DFT results

compound; system; theory; remark; common logarithm of the transition-state theory (TST) rate per bond per second in 1 molar etchant at 80 °C
aqueous-phase HF₂⁻-induced scission of the phosphorus–oxygen bond in PO(OH)₂-OPO(OH)₂ (a cluster representing phosphorus-doped silica glass); 3 further explicit waters, etchant at 1 mol/L, associative path; ωB97M-V/C-PCM//B3LYP-D4; "this method missed its lab check; the change with temperature is unreliable"; -0.4